First-principles data

| Compound | Symmetry | System | Method | Remark | Result |
|---|---|---|---|---|---|
| CuCd2GaSe4 | I-42m | - | DD-RSH-CAM with spin-orbit coupling | - | computed energy gap 1.76 eV |
| Y2Ge5(112) | Pmmn | - | r2SCAN meta-GGA | - | r2SCAN-calculated energy of nondissociative adsorption of H2 -0.23 eV |
| Ruddlesden-Popper BaLa2Fe2O7 | - | - | r2SCAN meta-GGA | - | ρ_calc 6.61 g/cm³; E_hull (compound itself excluded from the hull) -10 meV atom⁻¹; E_coh 6.09 eV atom⁻¹ |
| HfTaB2(013) | Amm2 | - | r2SCAN meta-GGA | - | surface energy 3.11 J/m2 |
| CaAg4MgS4 | P-3m1 | - | r2SCAN meta-GGA | - | ΔEf -0.84 eV atom⁻¹ |
| DyS2 (dysprosium disulfide) | P4/nmm | - | r2SCAN meta-GGA | - | ΔEf -1.94 eV atom⁻¹ |
| Nb4Au | R-3m | - | r2SCAN meta-GGA | - | ΔEf 0.05 eV atom⁻¹ |
| HfOsGe | P-62m | - | r2SCAN meta-GGA | - | volume per atom 16.3 Å3/atom |
| MgPtAl2(010) | Cmcm | - | r2SCAN meta-GGA | - | surface energy 1.11 J/m2 |
| Cu3Ru4O12(100) | Im-3 | - | RPBE | - | *OH adsorption energy ΔE from RPBE 0.38 eV; *OOH adsorption energy ΔE from RPBE 3.42 eV; E_ads(OH) − E_ads(OOH) (RPBE) -3.039 eV |
| Ag3CuTa8F48 | P-1 | (110) surface | r2SCAN+D4 | - | surface energy 0.20 J/m2 |
| NdRhZn | Pnma | - | r2SCAN meta-GGA | 4f moments left out | magnetic moment 0.00 μB per atom |